compound & space group & theory & net magnetic moment [μB/atom] \\
\hline
LiMgGe & F-43m & DFT-r2SCAN & 0.00 \\
CsZnInCl₄ & Pnma, #62 & r²SCAN+rVV10 & 0.00 \\
La₄Bi₃ & I4̄3d, #220 & DFT-r2SCAN & 0.38 \\
Ta₄Ni₄GeSi₃ & Pm, #6 & DFT-r2SCAN & 0.00 \\
LiGe & Cmcm, #63 & DFT-r2SCAN & 0.00 \\
LuRhPtSn & F4̄3m, #216 & DFT-r2SCAN & 0.00 \\
NaLiTe₂ & Pmma, #51 & r²SCAN+rVV10 & 0.00 \\
NaCuO₂ & Pnma, #62 & DFT-r2SCAN & 0.00 \\